- CaNiF6 [R-3]: PBEsol (remark: doubtful) lattice parameter a 5.047 Å
- Ca4Ni [Pm-3m]: r2SCAN (remark: without LO-TO splitting) maximum zone-center phonon frequency (no LO-TO splitting) 200 cm-1